Computed values

According to r2SCAN, the RuV2(010) surface (Cmcm) (12.6 Å slab) has an electronic DOS in a window of about ±0.2 eV centered on the Fermi energy of 0.819 states/eV per atom.

At the r²SCAN+D4 level, antimony on the tellurium site (Sb_Te) (next to 2 Ga and 1 In) in Ga2In4Se3Te3 (Cm) (1/9 substitution) shows an energy of substitution of 1.42 eV.